non-crystalline HfO2 with 6.7 surface OH groups per square nanometer, reaction O-H* + HfI4 → O-HfI3* + HI at a full inhibitor layer of butanethiol (bound by BuSH + OH* → C4H9S* + H2O; 3.3 per nm²), 1.19 nm² cell, gas at 10 Pa
functional: transition-state theory on ωB97M-V//r2SCAN+rVV10
remark: not checked against measurements; one patch of a glass that a learned potential made; with estimated vibrations
log10 of the rate constant of the reaction from the adsorbed state in s⁻¹ (250 °C): -1.6

W native oxide, modeled as a-WO3 with 4.1 OH/nm², reaction MoO2Br2 → MoO2Br* + Br*, 1.46 nm² cell, gas at 10 Pa
functional: transition-state theory on rev-vdW-DF2//r2SCAN+rVV10
remark: this method missed its lab check on sticking probabilities; a lower path may exist; a structure isn't fully relaxed; one patch of a glass that a learned potential made; the saddle may be that of another motion; with estimated vibrations
log10 of the rate constant of the reaction from the adsorbed state in s⁻¹ (250 °C): 9.5

m-ZrO2(-111) hydroxylated with 4.5 bridging OH nm⁻², reaction O-H* + MoCp2H2 → O-MoH(C5H5)2* + H2 (MoCp2H2 = bis(cyclopentadienyl)dihydridomolybdenum), 1.33 nm² cell, gas at 10 Pa
functional: transition-state theory on optB88-vdW//r2SCAN+rVV10
remark: r2SCAN+rVV10 missed its lab check on sticking probabilities; includes a rearrangement of the surface; with estimated vibrations
log10 of the rate constant of the reaction from the adsorbed state in s⁻¹ (250 °C): -4.7

non-crystalline SiO2 with 4.1 surface OH groups per square nanometer, reaction O-H* + Mo(C6H6)2 → O-Mo(C6H6)(C6H6·H)* at a full inhibitor layer of bis(dimethylamino)dimethylsilane (bound by SiMe2(NMe2)2 + H* → SiC4H12N* + C2H7N; 2.1 per nm²), 1.45 nm² cell, gas at 10 Pa
functional: transition-state theory on ωB97M-V//r2SCAN+rVV10
remark: not checked against measurements; one patch of a glass that a learned potential made; the slab has a lower form; with estimated vibrations
log10 of the rate constant of the reaction from the adsorbed state in s⁻¹ (250 °C): -13.1

H-passivated Si(110) with a single H bonded to every outermost Si atom, reaction PCl3 → PCl2* + Cl* (opening one of the surface's Si-Si bonds), 1.25 nm² cell, gas at 10 Pa
functional: transition-state theory on rev-vdW-DF2//r2SCAN+rVV10
remark: this method missed its lab check on sticking probabilities; with estimated vibrations
log10 of the rate constant of the reaction from the adsorbed state in s⁻¹ (250 °C): -7.6

non-crystalline Al2O3 with 7.2 surface OH groups per square nanometer, reaction O-H* + HfCp2Cl2 → O-Hf(C5H5)Cl2* + CpH (HfCp2Cl2 = dichlorobis(cyclopentadienyl)hafnium), 1.11 nm² cell, gas at 10 Pa
functional: transition-state theory on ωB97M-V//r2SCAN+rVV10
remark: r2SCAN+rVV10 missed its lab check on sticking probabilities; one patch of a glass that a learned potential made; the slab has a lower form; with estimated vibrations
log10 of the rate constant of the reaction from the adsorbed state in s⁻¹ (250 °C): 1.7

amorphous Si3N4 surface with 4.3 NH2 nm⁻² and 4.3 NH nm⁻², reaction Hacac → acac* + H* (by O-H scission, opening one of the surface's Si-N bonds; Hacac = acetylacetone (enol)), 1.16 nm² cell, gas at 10 Pa
functional: transition-state theory on HSE06-D3(BJ)//r2SCAN+rVV10
remark: r2SCAN+rVV10 missed its lab check on sticking probabilities; its edge-sharing tetrahedra may be unusually reactive; one patch of a glass that a learned potential made; the slab has a lower form; with estimated vibrations
log10 of the rate constant of the reaction from the adsorbed state in s⁻¹ (250 °C): 7.2

clean W(110), reaction [CH3O3S]* + HfCl4 → Cl* + [CH3O3S]HfCl3* at a full inhibitor layer of methanesulfonic acid (bound by MeSO3H → CH3SO3* + ½ H2; 6.1 per nm²), 1.48 nm² cell, gas at 10 Pa
functional: transition-state theory on rev-vdW-DF2//r2SCAN+rVV10
remark: not checked against measurements; with estimated vibrations
log10 of the rate constant of the reaction from the adsorbed state in s⁻¹ (250 °C): -13.4

bare (100) face of TiN, reaction Ru(tmm)(CO)3 → RuC7H6O3* (in which its C bonds to the surface's N; Ru(tmm)(CO)3 = tricarbonyl(trimethylenemethane)ruthenium), 1.16 nm² cell, gas at 10 Pa
functional: transition-state theory on rev-vdW-DF2//r2SCAN+rVV10
remark: this method missed its lab check on sticking probabilities
log10 of the rate constant of the reaction from the adsorbed state in s⁻¹ (250 °C): 7.5

amorphous TiO2 surface model with OH at 4.1 nm⁻² and a bound Mo(CO)5 species produced from Mo(CO)6 with loss of CO, reaction Mo(CO)5* + H2 → Mo(CO)4(H2)* + CO, 1.46 nm² cell, gas at 10 Pa
functional: transition-state theory on rev-vdW-DF2//r2SCAN+rVV10
remark: not checked against measurements; one patch of a glass that a learned potential made; the ligand could probably leave far faster unaided
log10 of the rate constant of the reaction from the adsorbed state in s⁻¹ (250 °C): 2.6

clean Ru(0001), reaction Hf(MeCp)2Me(OMe) → Hf(MeCp)2(OMe)* + Me* (Hf(MeCp)2Me(OMe) = methoxo(methyl)bis(methylcyclopentadienyl)hafnium) at a full inhibitor layer of butylphosphonic acid (bound by BuPO3H2 → PC4H10O3* + ½ H2; 5.7 per nm²), less one molecule per cell,, 1.57 nm² cell, gas at 10 Pa
functional: transition-state theory on rev-vdW-DF2//r2SCAN+rVV10
remark: not checked against measurements; a surface atom is drawn up, over an unknown barrier; from a constrained structure, not a true saddle; its electronic state is in doubt; the reference layer relaxed to a lower form; with estimated vibrations
log10 of the rate constant of the reaction from the adsorbed state in s⁻¹ (250 °C): -65.0

wurtzite CoO(0001) with 5.7 bridging OH per nm² (a model of cobalt's native oxide), reaction Mo(NMe2)4 → Mo(NMe2)3* + NMe2* (with further changes of bonds; Mo(NMe2)4 = tetrakis(dimethylamido)molybdenum), 1.40 nm² cell, gas at 10 Pa
functional: transition-state theory on HSE06-D3(BJ)//r2SCAN+rVV10
remark: r2SCAN+rVV10 missed its lab check on sticking probabilities; an electron probably moves on adsorption; includes a rearrangement of the surface; with estimated vibrations
log10 of the rate constant of the reaction from the adsorbed state in s⁻¹ (250 °C): 5.0